First-principles data

Y6SbP2S3 (P-1) was studied in r2SCAN, where its density of states within about 0.4 eV of the Fermi level equals 0.308 states/eV per atom.
Ru_{In} in L12 Ni3In (substituted fraction x = 1/8) was studied in PBEsol, where its density of states within about 0.4 eV of the Fermi level equals 1.185 states/eV per atom, its spin polarisation near the Fermi level equals -2.11 % and its largest spin moment on one atom equals 0.029 μB.
Within r2SCAN+rVV10, W2TiMoSe8 (Pmm2) is found to have a density of states within about 0.4 eV of the Fermi level of 0.296 states/eV per atom.
Within r2SCAN, Pb_{Sb} (site 3 of 3) in La4Ni3Sb8 (Fmm2) (substituted fraction x = 1/16) is found to have a density of states within about 0.4 eV of the Fermi level of 0.537 states/eV per atom.
Within HSE06, Tl_{Al} in Co2AlSi2 (P-3m1) (substituted fraction x = 1/6) is found to have a density of states within about 0.4 eV of the Fermi level of 0.233 states/eV per atom.
Within PBEsol, neutral V_{Si} (next to 4 Si) in Si3C (P-3m1) (32 atoms per supercell) is found to have a density of states within about 0.4 eV of the Fermi level of 0.199 states/eV per atom.
Ti2Mo2Se7Te (Pm) was studied in HSE06, where its density of states within about 0.4 eV of the Fermi level equals 0.351 states/eV per atom.
Within revTPSS, ZnCdAs8 (P-1) is found to have a density of states within about 0.4 eV of the Fermi level of 0.095 states/eV per atom.
Cu3SbSe4 (I-42m) was studied in AM05, where its density of states within about 0.4 eV of the Fermi level equals 0.379 states/eV per atom.
Al substituting for In in Ag5InSn (C2/c) (1 in 4) was studied in PBEsol, where its density of states within about 0.4 eV of the Fermi level equals 0.250 states/eV per atom.
Ag substituting for Pt in PtTe2 (P-3m1) (1 in 9) was studied in LDA, where its density of states within about 0.4 eV of the Fermi level equals 0.425 states/eV per atom.
Within PBEsol, a neutral Mg vacancy in Mg2Ir2Al (Immm) (30-atom cell) is found to have a density of states within about 0.4 eV of the Fermi level of 0.450 states/eV per atom.